Simulation summary

HISS predicts that TaPd2 (Immm) has a density of states within about 0.4 eV of the Fermi level of 0.440 states/eV per atom.

PBEsol+DMFT gives NbO$_4$V (001) (P2/c) (t$_{film}$ = 10.0 Å) a largest lasting moment of a d shell in the paramagnet of 1.944 μB and a largest instantaneous moment of a d shell of 2.154 μB.

vdW-DF-C09 gives ScZn$_2$ (10$\bar{1}$0) (P6$_3$/mmc) (t$_{film}$ = 13.5 Å) a work function of 2.64 eV.

DFT-PBEsol predicts that Pd$_5$Zn$_6$ (C2/m) (remark: doubtful: it relaxed to a cell whose proportions differ from the given one's by over 8%) has a lowest optical phonon at the zone centre (negative if imaginary) of 58.13 cm⁻¹.